We ran r²SCAN+rVV10 on a free-standing (111) film of 5 cation layers cut from polar orthorhombic (Pca21) HfO2 (polar axis c, 1×2 cell, with 1 × (F⁻ added on the positive face and O replaced by F on the negative face) per 90 Å² cell) (remark: not checked against measurements) and found that its energy of the crystal that it was cut from relative to the bulk monoclinic (P21/c) phase is 44.8 meV per cation, its vacuum level at the polarization's positive face minus that at its negative face is -0.71 eV and its change in ionisation energy from the bare film (from the bulk band edge, mean of both faces) is 0.17 eV.
When a free-standing (010) slab of antipolar orthorhombic (Pbca) Hf₀.₅Zr₀.₅O₂ with 2 cation layers (Miller indices referred to a 10.0 × 5.2 × 5.1 Å cell, alternating Hf and Zr planes, clean surface) is calculated with HSE06 on r²SCAN+rVV10 geometries (remark: not checked against measurements), the energy of the crystal that it was cut from relative to the bulk monoclinic (P21/c) phase is 55.4 meV per cation.
We ran LDA on r²SCAN+rVV10 geometries on a slab model of the orthorhombic Pbcn ZrO₂ (011) surface (free-standing, 7 cation layers) (indexed with a = 5.0 Å, b = 5.6 Å, c = 5.2 Å, no adsorbates) (remark: not checked against measurements) and found that its energy of the crystal that it was cut from relative to the bulk monoclinic (P21/c) phase is 198.1 meV per cation.